First-principles data

r2SCAN+rVV10 shifted to the HSE06 gap predicts that alpha-PdCl₂ has a n (E ∥ a, λ = 589 nm) of 1.97, a n_b(589 nm) of 2.44 and an index of refraction for c-polarized light (589 nm) of 2.58. Experimentally, it has a refractive index of 2.17 (PdCl2 type, at 589 nm, middle principal value). r2SCAN+rVV10 shifted to the HSE06 gap gives triclinic C₁₉H₁₂N₂O₂S (space group P-1) a refractive index at 589 nm in a direction 26° from the a axis of 1.64, a principal refractive index at 589 nm (17° from b) of 2.30 and a principal index of refraction at λ = 589 nm with vibration direction 32° from c of 3.00. r2SCAN shifted to the HSE06 gap predicts that orthorhombic TlMnVS₃ (space group Cmcm) has a n (E ∥ a, λ = 589 nm) of 2.87, a n_b(589 nm) of 2.82 and an index of refraction for c-polarized light (589 nm) of 2.64. r2SCAN+rVV10 shifted to the HSE06 gap gives LiAg2CuBr4 (space group Pmn21) a n (E ∥ a, λ = 589 nm) of 1.95, a n_b(589 nm) of 1.98 and an index of refraction for c-polarized light (589 nm) of 2.00. r2SCAN shifted to the HSE06 gap gives triclinic Mg₂Zr₅O₁₂ (space group P-1) a refractive index at 589 nm in a direction 56° from the a axis of 2.03, a principal refractive index at 589 nm (37° from b) of 2.07 and a refractive index at 589 nm in a direction 38° from the a axis of 2.08. r2SCAN+rVV10 shifted to the HSE06 gap gives K2Tl3InCl6 (space group C2/m) a refractive index at 589 nm in a direction 27° from the a axis of 2.03, a n_b(589 nm) of 2.04 and a principal index of refraction at λ = 589 nm with vibration direction 13° from c of 2.04. r2SCAN+rVV10 shifted to the HSE06 gap gives triclinic C₁₁H₁₄CuN₄O₇ (space group P-1) a principal refractive index at 589 nm (55° from b) of 1.50, a refractive index at 589 nm in a direction 31° from the a axis of 1.86 and a principal index of refraction at λ = 589 nm with vibration direction 28° from c of 1.91. r2SCAN+rVV10 shifted to the HSE06 gap predicts that tetragonal Fr₂CdBr₂Cl₂ (space group I4/mmm) has a n_o(589 nm) of 1.80 and an index of refraction for c-polarized light (589 nm) of 1.83. r2SCAN shifted to the HSE06 gap predicts that monoclinic CsGd(NH₂)₄ (space group Cc) has a refractive index at 589 nm in a direction 42° from the a axis of 1.68, a principal index of refraction at λ = 589 nm with vibration direction 19° from c of 1.71 and a n_b(589 nm) of 1.72. r2SCAN+rVV10 shifted to the HSE06 gap predicts that K3Er2SbTe6 (space group C2/m) has a refractive index at 589 nm normal to the ab plane of 2.89, a n_b(589 nm) of 3.45 and a n (E ∥ a, λ = 589 nm) of 3.45. r2SCAN+rVV10 shifted to the HSE06 gap gives C14H12AgN3O5 (space group P-1) a refractive index at 589 nm nearly parallel to a* of 1.60, a principal refractive index at 589 nm (27° from b) of 2.03 and a principal index of refraction at λ = 589 nm with vibration direction 41° from c of 2.14. r2SCAN+rVV10 shifted to the HSE06 gap predicts that monoclinic VOF₃ (space group Pc) has a n (E ∥ a, λ = 589 nm) of 1.90, a n_b(589 nm) of 1.93 and a refractive index at 589 nm normal to the ab plane of 2.00.